DFT results

Calculations on B2 MoW with EAM (force field) yield an atomic volume of 16 Å3/atom.

Calculations on a neutral missing As atom (V_As) (6-fold site) in Ti2GaAs3 (#187) (24-site supercell) with GGA-PBE yield an electronic DOS in a window of about ±0.4 eV centered on the Fermi energy of 0.581 states/eV per atom.

Calculations on germanium(0001) surface (#194) (5.0 Å thick) with r2SCAN+SOC yield a WF of 4.3 eV. When Ge (Fd-3m) is measured, the work function is 4.5 eV (contact potential).

With LDA, we obtain for D023 hafnium trialuminide(100) surface (9.8 Å thick) a WF of 4.5 eV.

With GGA-PBE, we obtain for a neutral Zn interstitial in Hf3ZnN (Cmcm) (30-atom cell) an electronic DOS in a window of about ±0.4 eV centered on the Fermi energy of 0.561 states/eV per atom.

With HSE, we obtain for magnesium tin nitride(11-20) surface (#160) (10.1 Å thick) an electron affinity χ of 4.3 eV.

Calculations on Fe substituting for Zn in wurtzite ZnSe (P63mc) (under +2% of biaxial strain in the (0001) plane, 25% Fe) with GGA-PBE yield a M_tot per cell of 4 μ_B and a highest spin moment of any atom of 3.383 μ_B.

With GGA-PBEsol, we obtain for the (100) surface of Ta2WMo2 (C2/m) (19.6 Å film) a WF of 3.7 eV.

Calculations on ZrMoSi (Fmmm) with GGA-PBE yield a unit cell dimension a of 5.175 Å, a b of 8.440 Å and a cell length c of 9.083 Å.

Calculations on TiSnGeSiO8 (#1) with GGA-PBEsol (remark: doubtful: two programs disagree under PBEsol) yield a reciprocal of the direction-averaged inverse hole effective mass of 3.520 m_0 and a Poisson's ratio from the Hill-averaged bulk and shear moduli of 0.073.

With GGA-PBE, we obtain for Ti2VMoSi8 (#21) an atomic volume of 14 Å3/atom.

Calculations on a neutral W-on-Ni antisite (W_Ni) in wolframite-type nickel tungstate (24-atom supercell, elemental reference states) with r2SCAN+rVV10 (remark: not the ground state) yield a formation energy of 1.3 eV.

Calculations on GeSi2N4 (Pm) with GGA-PBE yield a formation energy from the elements of -0.7 eV per atom.

With PET-OMAD-S (machine-learned potential), we obtain for Ga2AlAs2Sb (#31) (remark: without LO-TO splitting) a highest Γ-point phonon frequency of 353 cm-1.

With GGA-PBEsol, we obtain for the (001) surface of CsReN2F2 (C2/c) (9.2 Å film) an IP of 5.2 eV.

Calculations on a neutral Ge interstitial in PbSi2Ge3 (P3m1) (24-atom cell) with GGA-PBEsol yield an electronic DOS in a window of about ±0.4 eV centered on the Fermi energy of 0.221 states/eV per atom.